{"compound": "β-Si3N4(0001) (6.0 NH2/nm², 6.0 NH/nm²)", "system": "surface N atom (bonded to 2 H and Si, and to Al of the adsorbate; donating an H bond to N; level with the adsorbate-free surface's top heavy atom; one of 2 alike) beside the adsorbed product of the step N-H* + AlMe2Cl → N-AlMeCl* + CH4, coverage 0.67 per nm²", "method": "r2SCAN on r2SCAN+rVV10 geometries", "remark": "the product may have lower forms", "Bader charge of N (ground state) [e]": -1.68, "Bader charge of N (with the core hole, counting its charge) [e]": -1.45, "range of the initial-state N 1s shifts over the like atoms (highest less lowest) [eV]": 0.24}